triclinic Zr$_4$I$_4$BrCl$_3$ (space group P1, No. 1) | PET-OMat-S+D3(BJ) (machine-learned potential) | shear modulus (Hill average) 15.61 GPa | Young's modulus (Hill average) 39.49 GPa | highest zone-centre vibration of the computed cell 296.9 cm⁻¹ | energy of mixing from ZrICl and ZrIBr in the Cm structure 0.812 meV/atom | Poisson's ratio (Hill average) 0.265
orthorhombic Co$_8$Ir$_4$AlTaTi$_2$ (space group Fmm2, No. 42) | MACE-MPA-0 (machine-learned potential) | shear modulus (Hill average) 102.5 GPa | Young's modulus (Hill average) 268.6 GPa | highest zone-centre vibration of the computed cell 328.6 cm⁻¹ | energy of mixing from TiTaIr2Co4 and TiAlIr2Co4 in the Pmm2 structure 9.563 meV/atom | Poisson's ratio (Hill average) 0.310 | longitudinal speed of sound in a polycrystal 5.450 km/s
trigonal AgIr$_2$Mg$_6$ (space group P-3m1, No. 164) | MACE-MPA-0 (machine-learned potential) | shear modulus (Hill average) 29.87 GPa | Young's modulus (Hill average) 80.07 GPa | elastic constant C11 153.5 GPa | elastic constant C12 71.44 GPa | elastic constant C13 41.59 GPa | elastic constant C33 141.2 GPa
cubic BiCu$_4$Mg (space group F-43m, No. 216) | PET-OMAD-S (machine-learned potential) | shear modulus (Hill average) 36.07 GPa | Young's modulus (Hill average) 95.88 GPa | elastic constant C11 131.3 GPa | elastic constant C12 74.44 GPa | elastic constant C44 42.31 GPa | Poisson's ratio (Hill average) 0.329
cubic RhAsTe (space group P2$_1$3, No. 198) | BEEF-vdW | shear modulus (Hill average) 68.15 GPa | Young's modulus (Hill average) 168.7 GPa | elastic constant C11 227.6 GPa | elastic constant C12 47.12 GPa | elastic constant C44 56.41 GPa | Poisson's ratio (Hill average) 0.238
Hf2ZrNi2Si3 (space group C2/m) | PET-OMat-S (machine-learned potential) | shear modulus (Hill average) 90.29 GPa | Young's modulus (Hill average) 228.2 GPa | Poisson's ratio (Hill average) 0.264
monoclinic Sr$_2$Ca$_2$Mg$_2$P$_2$BiSb (space group Cm, No. 8) | SevenNet-l3i5 (machine-learned potential) | shear modulus (Hill average) 19.58 GPa | Young's modulus (Hill average) 50.35 GPa | highest zone-centre vibration of the computed cell 280.2 cm⁻¹ | energy of mixing from SrCaMgPSb and SrCaMgPBi in the Cmc21 structure 0.512 meV/atom | Poisson's ratio (Hill average) 0.286 | longitudinal speed of sound in a polycrystal 4.050 km/s
NaCl-type SnSe | PBEsol | shear modulus (Hill average) 32.22 GPa | Young's modulus (Hill average) 80.88 GPa | elastic constant C11 144.6 GPa | elastic constant C12 10.28 GPa | elastic constant C44 18.74 GPa | Poisson's ratio (Hill average) 0.255; vs lab value: SnSe (Pnma): Young's modulus 26.4 GPa (ultrasonic pulse echo); SnSe (α, Pnma): shear modulus 16 GPa, Poisson's ratio 0.22